Calculated properties

Cs2HfBrI5 (space group I4mm), neutral H interstitial, 36-atom cell by SOGGA (remark: doubtful) → net μ_spin per cell 0.997 μB
La3CuAl3Si2 (space group P31m), Ga substituting for Si, 1 in 6 by PET-OMAD-S (machine-learned potential) → ΔE_sub 0.16 eV
neptunium(IV) oxide (110) (space group Fm-3m, No. 225), film thickness 9.4 Å by PBEsol → magnetic moment per atom 1.00 μB per atom
V2W3N5 (space group P-6m2), Ti substituting for V, 1 in 8 by r2SCAN (remark: doubtful: the cells may differ in a second way, such as a distortion that only some of them made, so their differences needn't come from the stated change) → ΔE_sub -1.25 eV